Simulation summary

- Y3Au3Ag3In2Ga (Imm2): rev-vdW-DF2 (remark: doubtful: it includes the strain energy of another functional's geometry) mixing enthalpy with respect to F-43m YAuAgIn and F-43m YAuAgGa 1.271 meV per atom